We ran r²SCAN on a •N≡Si2Al center near the Si₃N₄ interface with polar Al₀.₂₅Ga₀.₇₅N surfaces (1.2 Å into the amorphous Si3N4 from interface 1, the metal face, (0001), of Al0.25Ga0.75N against Si3N4, total charge 0, reaction: N-H + H′2 → N-H′ + HH′) (remark: one path at one site in one model; an end point may not be fully relaxed; more than one step, with one saddle converged; not checked against measurements) and found that its relative energy of the transition structure (zero: neutral passivated defect alone + gaseous H₂) is 2.43 eV.
We ran HISS on an N DB with three Ga back bonds near the Si₃N₄/GaN interfaces on the polar faces (0.8 Å into the GaN from interface 2, the N face, (000-1), of GaN against Si3N4, total charge 0, reaction: N-H + H′2 → N-H′ + HH′) (remark: one path at one site in one model; an end point may not be fully relaxed; more than one step, with one saddle converged; not checked against measurements) and found that its relative energy of the transition structure (zero: neutral passivated defect alone + gaseous H₂) is 1.40 eV.